First-principles data

*SiH2Br2 → *SiH2Br + *Br on Mo3Si(110) (Si-terminated); optB88-vdW//rev-vdW-DF2 (remark: not checked against measurements); reaction energy (each species adsorbed separately) -0.17 eV
bare Ru(0001), reaction Ru(EtCp)2 → C14H17Ru* + H* (by C-H scission; Ru(EtCp)2 = bis(ethylcyclopentadienyl)ruthenium) at a full inhibitor layer of trimethoxy(propyl)silane (bound by Si(nPr)(OMe)3 → SiC6H15O3* + ½ H2; 1.9 per nm²), 1.57 nm² cell; optB88-vdW//r2SCAN+rVV10 (remark: not checked against measurements); reaction energy (from the separated reactants to the adsorbed products) 0.04 eV
bare NiAl(110), reaction RuCp2 → C10H9Ru* + H* (by C-H scission; RuCp2 = bis(cyclopentadienyl)ruthenium), 0.92 nm² cell; r2SCAN+rVV10 (remark: not checked against measurements); reaction energy (from the separated reactants to the adsorbed products, with the surface annealed) -0.63 eV
reaction Al(iPr-amd)I* → Al(iPr-amd)* + I* on Al/Co-terminated CoAl(110), iPr-amd: N,N'-diisopropylacetamidinate; rev-vdW-DF2 (remark: this method puts whole depositions too far uphill; a bond is so stretched that an adsorbate may be little more than its pieces); reaction energy (each species adsorbed separately) -0.02 eV